## zinc-blende SiC, nickel incorporated on the silicon sublattice (Ni(Si)), net spin 0 μB at charge +2 and 1 μB at charge +1
DFT (r2SCAN) results
remark: such values missed their lab check
reorganisation energy λ for q = +2, starting at the q = +1 equilibrium geometry: 0.19 eV
Huang–Rhys factor for lattice relaxation after the charge-state change +1 → +2, evaluated in charge state +2: 3.0
accepting-mode phonon energy ħΩ for charge state +2, along the +2/+1 configuration coordinate: 48 meV
reorganisation energy λ for q = +1, starting at the q = +2 equilibrium geometry: 0.21 eV
Huang–Rhys factor for lattice relaxation after the charge-state change +2 → +1, evaluated in charge state +1: 3.2
accepting-mode phonon energy ħΩ for charge state +1, along the +2/+1 configuration coordinate: 53 meV

## monoclinic HfO2, phosphorus incorporated on the hafnium sublattice (P(Hf)), net spin 0 μB at charge +1 and 1 μB at charge 0, in a metastable form at charge +1
HISS results
remark: one charge is never the lowest (negative U); such values missed their lab check
reorganisation energy λ for q = +1, starting at the q = 0 equilibrium geometry: 3.19 eV

## β-Ga2O3 (space group C2/m), carbon in an interstitial position (C(i)), net spin 0 μB at charge 0 and 1 μB at charge -1, in a metastable form at charge 0
HISS results
remark: a lower electronic state was found; such values missed their lab check
reorganisation energy λ for q = 0, starting at the q = -1 equilibrium geometry: 2.01 eV

## monoclinic InGaZnO4 (space group P2/m), tungsten incorporated on the indium sublattice (W(In)), with its cations ordered, on the In site with 6 O neighbours at a mean 2.19 Å, net spin 0 μB at charge +3 and 1 μB at charge +2
HISS results
remark: such values missed their lab check
reorganisation energy λ for q = +3, starting at the q = +2 equilibrium geometry: 1.21 eV
Huang–Rhys factor for lattice relaxation after the charge-state change +2 → +3, evaluated in charge state +3: 56
accepting-mode phonon energy ħΩ for charge state +3, along the +3/+2 configuration coordinate: 18 meV
reorganisation energy λ for q = +2, starting at the q = +3 equilibrium geometry: 1.31 eV
Huang–Rhys factor for lattice relaxation after the charge-state change +3 → +2, evaluated in charge state +2: 66
accepting-mode phonon energy ħΩ for charge state +2, along the +3/+2 configuration coordinate: 17 meV

## hexagonal La2O3, manganese incorporated on the lanthanum sublattice (Mn(La)), net spin 1 μB at charge +3 and 2 μB at charge +2
HISS results
remark: the spin is unsure; may be a broken-symmetry spin state; such values missed their lab check
reorganisation energy λ for q = +3, starting at the q = +2 equilibrium geometry: 1.15 eV
Huang–Rhys factor for lattice relaxation after the charge-state change +2 → +3, evaluated in charge state +3: 41
accepting-mode phonon energy ħΩ for charge state +3, along the +3/+2 configuration coordinate: 23 meV
reorganisation energy λ for q = +2, starting at the q = +3 equilibrium geometry: 1.24 eV
Huang–Rhys factor for lattice relaxation after the charge-state change +3 → +2, evaluated in charge state +2: 41
accepting-mode phonon energy ħΩ for charge state +2, along the +3/+2 configuration coordinate: 26 meV

## wurtzite GaN (space group P63mc), germanium incorporated on the nitrogen sublattice (Ge(N)), net spin 1 μB at charge +4 and 2 μB at charge +3, in a metastable form at charge +4
DD-r2SCAN results
remark: it has rearranged away from the named sites; one charge is never the lowest (negative U); the same atoms are lower as another defect; the spin is unsure; such values missed their lab check
reorganisation energy λ for q = +4, starting at the q = +3 equilibrium geometry: 0.82 eV
reorganisation energy λ for q = +3, starting at the q = +4 equilibrium geometry: 1.97 eV

## alpha-quartz SiO2 (space group P3221), palladium incorporated on the silicon sublattice (Pd(Si)), net spin 1 μB at charge +1 and 2 μB at charge 0
HISS results
remark: the spin is unsure; a lower state was found; such values missed their lab check
reorganisation energy λ for q = +1, starting at the q = 0 equilibrium geometry: 0.94 eV
Huang–Rhys factor for lattice relaxation after the charge-state change 0 → +1, evaluated in charge state +1: 28
accepting-mode phonon energy ħΩ for charge state +1, along the +1/0 configuration coordinate: 24 meV
reorganisation energy λ for q = 0, starting at the q = +1 equilibrium geometry: 1.14 eV
Huang–Rhys factor for lattice relaxation after the charge-state change +1 → 0, evaluated in charge state 0: 29
accepting-mode phonon energy ħΩ for charge state 0, along the +1/0 configuration coordinate: 30 meV

## monoclinic ZrO2, rhenium incorporated on the zirconium sublattice (Re(Zr)), net spin 1 μB at charge +2 and 2 μB at charge +1
DFT (r2SCAN) results
remark: such values missed their lab check
reorganisation energy λ for q = +2, starting at the q = +1 equilibrium geometry: 0.84 eV
Huang–Rhys factor for lattice relaxation after the charge-state change +1 → +2, evaluated in charge state +2: 17
accepting-mode phonon energy ħΩ for charge state +2, along the +2/+1 configuration coordinate: 42 meV
reorganisation energy λ for q = +1, starting at the q = +2 equilibrium geometry: 0.90 eV
Huang–Rhys factor for lattice relaxation after the charge-state change +2 → +1, evaluated in charge state +1: 18
accepting-mode phonon energy ħΩ for charge state +1, along the +2/+1 configuration coordinate: 42 meV

## c-Si, sulfur–tin defect pair (S(Si)–Sn(Si)), net spin 0 μB at charge +2 and 1 μB at charge +1
DD-r2SCAN results
remark: such values missed their lab check
reorganisation energy λ for q = +2, starting at the q = +1 equilibrium geometry: 0.04 eV
Huang–Rhys factor for lattice relaxation after the charge-state change +1 → +2, evaluated in charge state +2: 1.7
accepting-mode phonon energy ħΩ for charge state +2, along the +2/+1 configuration coordinate: 23 meV
reorganisation energy λ for q = +1, starting at the q = +2 equilibrium geometry: 0.04 eV
Huang–Rhys factor for lattice relaxation after the charge-state change +2 → +1, evaluated in charge state +1: 1.6
accepting-mode phonon energy ħΩ for charge state +1, along the +2/+1 configuration coordinate: 22 meV

## orthorhombic Si2N2O (space group Cmc21), missing nitrogen atom (V(N)), net spin 0 μB at charge +1 and 1 μB at charge 0
DD-r2SCAN results
remark: the same atoms are lower as another defect; such values missed their lab check
reorganisation energy λ for q = +1, starting at the q = 0 equilibrium geometry: 1.38 eV
Huang–Rhys factor for lattice relaxation after the charge-state change 0 → +1, evaluated in charge state +1: 39
accepting-mode phonon energy ħΩ for charge state +1, along the +1/0 configuration coordinate: 31 meV
reorganisation energy λ for q = 0, starting at the q = +1 equilibrium geometry: 1.51 eV
Huang–Rhys factor for lattice relaxation after the charge-state change +1 → 0, evaluated in charge state 0: 38
accepting-mode phonon energy ħΩ for charge state 0, along the +1/0 configuration coordinate: 35 meV

## β-Si3N4 (space group P63/m), rhodium in an interstitial position (Rh(i)), net spin 1 μB at charge -2 and 0 μB at charge -3
hybrid DFT (HSE06) results
remark: one charge is never the lowest (negative U); the same atoms are lower as another defect; such values missed their lab check
reorganisation energy λ for q = -2, starting at the q = -3 equilibrium geometry: 0.90 eV
Huang–Rhys factor for lattice relaxation after the charge-state change -3 → -2, evaluated in charge state -2: 17
accepting-mode phonon energy ħΩ for charge state -2, along the -2/-3 configuration coordinate: 44 meV
reorganisation energy λ for q = -3, starting at the q = -2 equilibrium geometry: 1.23 eV
Huang–Rhys factor for lattice relaxation after the charge-state change -2 → -3, evaluated in charge state -3: 17
accepting-mode phonon energy ħΩ for charge state -3, along the -2/-3 configuration coordinate: 68 meV

## monoclinic HfZrO4 (space group Pc), tungsten incorporated on the hafnium sublattice (W(Hf)), net spin 2 μB at charge 0 and 3 μB at charge -1
DD-r2SCAN results
remark: from an extrapolated curve; such values missed their lab check
reorganisation energy λ for q = -1, starting at the q = 0 equilibrium geometry: 1.35 eV
Huang–Rhys factor for lattice relaxation after the charge-state change 0 → -1, evaluated in charge state -1: 52